Task: estimate the PBEsol result for Sr2RuH6 [Fm-3m] ((001) plane strained biaxially by +3%).
Answer: energy relative to the unstrained cell 7.607 meV/atom and mean in-plane stress, positive in tension 3.302 GPa

Task: estimate the rVV10 result for Sc4Se3SCl4 [Fmm2] ((001) plane strained biaxially by +2%).
Answer: energy relative to the unstrained cell 7.283 meV/atom and mean in-plane stress, positive in tension 2.301 GPa

Task: estimate the PBEsol result for SnSTe [I212121] (uniaxial strain ∥ [100]: -3%).
Answer: energy relative to the unstrained cell 1.734 meV/atom and uniaxial stress, positive in tension -0.560 GPa

Q: What does vdW-DF-cx give for CuAu-ordered CuAlSe2 (uniaxial strain ∥ [110]: -1.6%)?
A: The energy relative to the unstrained cell is 0.699 meV/atom and the uniaxial stress, positive in tension is -0.556 GPa.

Q: What does r2SCAN give for Ga5N2As2Sb [R3m] (-1% biaxial strain in the (0001) plane)?
A: The energy relative to the unstrained cell is 2.147 meV/atom and the mean in-plane stress, positive in tension is -1.813 GPa.

Q: What does PET-OMAD-S+D3(BJ) (machine-learned potential) give for TeSeO6 [R-3] (uniaxial strain ∥ [0001]: -1.2%)?
A: The energy relative to the unstrained cell is 0.985 meV/atom and the uniaxial stress, positive in tension is -2.461 GPa.

Task: estimate the r2SCAN result for CaPb2SnTe4 [P2/m] (ε = +2.4% along [001], all other strain components zero).
Answer: energy relative to the unstrained cell 4.274 meV/atom and uniaxial stress, positive in tension 1.647 GPa

Task: estimate the MS-PBEl result for MgO2 [Pa-3] (-1.5% biaxial strain in the (001) plane).
Answer: energy relative to the unstrained cell 4.276 meV/atom and mean in-plane stress, positive in tension -4.336 GPa

Q: What does PBEsol give for BaCu2GeS3Se [P1] ((100) plane strained biaxially by -1%)?
A: The energy relative to the unstrained cell is 1.262 meV/atom and the mean in-plane stress, positive in tension is -0.978 GPa.

Task: estimate the PET-OMAD-S+D3(BJ) (machine-learned potential) result for Al2InGa2As5 [Cm] ((010) plane strained biaxially by +1.2%).
Answer: energy relative to the unstrained cell 2.740 meV/atom and mean in-plane stress, positive in tension 1.570 GPa

Task: estimate the vdW-DF2 result for Li2TaNbO6 [Amm2] (biaxially strained by +1% in the (001) plane, cell otherwise fixed).
Answer: energy relative to the unstrained cell 1.749 meV/atom and mean in-plane stress, positive in tension 1.865 GPa

Q: What does MACE-MPA-0 (machine-learned potential) give for ZrGeO4 [Cmmm] (biaxially strained by +1.5% in the (001) plane, cell otherwise fixed)?
A: The energy relative to the unstrained cell is 6.403 meV/atom and the mean in-plane stress, positive in tension is 5.703 GPa.

Q: What does BLYP give for w-BN [P63mc] (uniaxial strain ∥ [1-100]: -1.2%)?
A: The energy relative to the unstrained cell is 2.533 meV/atom and the uniaxial stress, positive in tension is -11.02 GPa.

Task: estimate the MACE-MPA-0 (machine-learned potential) result for BaSrAsI [R3m] ((11-20) plane strained biaxially by +0.8%).
Answer: energy relative to the unstrained cell 0.651 meV/atom and mean in-plane stress, positive in tension 0.319 GPa

Q: What does PBEsol give for InAl2GaAs2Sb2 [Pm] (biaxially strained by +1.5% in the (010) plane, cell otherwise fixed)?
A: The energy relative to the unstrained cell is 4.896 meV/atom and the mean in-plane stress, positive in tension is 1.867 GPa.

Task: estimate the PBEsol result for AlB2P2As [I-4m2] ((001) plane strained biaxially by +2%).
Answer: energy relative to the unstrained cell 8.543 meV/atom and mean in-plane stress, positive in tension 4.471 GPa

Q: What does PET-OMat-S (machine-learned potential) give for Ta2NbCN2 [Pm] (applied [100]–[010] shear of +3%)?
A: The energy relative to the unstrained cell is 5.007 meV/atom and the shear stress is 4.542 GPa.

Q: What does MACE-MPA-0 (machine-learned potential) give for K3ScCl6 [R-3] (uniaxial strain ∥ [0001]: +1.6%)?
A: The energy relative to the unstrained cell is 0.430 meV/atom and the uniaxial stress, positive in tension is 0.270 GPa.

Q: What does PBEsol give for TiGeO4 [I-4m2] ((001) plane strained biaxially by -1%)?
A: The energy relative to the unstrained cell is 2.029 meV/atom and the mean in-plane stress, positive in tension is -3.032 GPa.

Q: What does PET-MAD-S 1.6 (machine-learned potential) give for K2SnHfSe4 [P2/m] (applied [100]–[010] shear of +1.12%)?
A: The energy relative to the unstrained cell is 0.326 meV/atom and the shear stress is 0.344 GPa.

Q: What does TM give for ScGaAl2N4 [Cmmm] (uniaxial strain ∥ [100]: +1.2%)?
A: The energy relative to the unstrained cell is 1.559 meV/atom and the uniaxial stress, positive in tension is 4.541 GPa.

Task: estimate the vdW-DF-cx result for SrZn2F6 [C2/m] ((001) plane strained biaxially by -1.2%).
Answer: energy relative to the unstrained cell 1.182 meV/atom and mean in-plane stress, positive in tension -1.104 GPa

Q: What does BKS (force field) give for β-cristobalite SiO2 [I-42d] (applied [110]–[001] shear of +1.2%) (remark: doubtful: this method may have relaxed the cell to another structure than the given one)?
A: The energy relative to the unstrained cell is 0.581 meV/atom and the shear stress is 0.905 GPa.

Task: estimate the PBEsol result for Ir2RhAl3 [Cmmm] (-1% biaxial strain in the (001) plane).
Answer: energy relative to the unstrained cell 2.957 meV/atom and mean in-plane stress, positive in tension -3.374 GPa

Q: What does r²SCAN+rVV10 give for Al2Se5 [C2/m] (uniaxial strain ∥ [010]: -2%)?
A: The energy relative to the unstrained cell is 3.097 meV/atom and the uniaxial stress, positive in tension is -1.962 GPa.

Q: What does r2SCAN give for Ag2HgCl2Br2 [C2] (applied [001]–[010] shear of +3.38%)?
A: The energy relative to the unstrained cell is 0.433 meV/atom and the shear stress is 0.137 GPa.

Q: What does rev-vdW-DF2 give for AlBN2 [Cm] ((001) plane strained biaxially by -1.5%)?
A: The energy relative to the unstrained cell is 7.034 meV/atom and the mean in-plane stress, positive in tension is -8.309 GPa.

Q: What does MACE-MPA-0 (machine-learned potential) give for Ba3HfZr2O9 [P-3m1] (applied [0001]–[11-20] shear of +2.25%)?
A: The energy relative to the unstrained cell is 2.311 meV/atom and the shear stress is 2.160 GPa.

Q: What does PBEsol give for FrCsPb2F6 [Fm-3m] (-2.4% biaxial strain in the (111) plane)?
A: The energy relative to the unstrained cell is 3.876 meV/atom and the mean in-plane stress, positive in tension is -1.123 GPa.

Task: estimate the r²SCAN+D3(BJ) result for Hf3PtSe8 [P-3m1] (-0.8% biaxial strain in the (0001) plane).
Answer: energy relative to the unstrained cell 1.557 meV/atom and mean in-plane stress, positive in tension -1.294 GPa

Task: estimate the PBEsol result for Ba2Zn2AsSbF2 [P4mm] (-1.5% uniaxial strain along [100]).
Answer: energy relative to the unstrained cell 0.915 meV/atom and uniaxial stress, positive in tension -1.077 GPa

Q: What does PET-OMAD-S (machine-learned potential) give for CdSnPAs [I212121] (+2% biaxial strain in the (100) plane)?
A: The energy relative to the unstrained cell is 4.584 meV/atom and the mean in-plane stress, positive in tension is 1.351 GPa.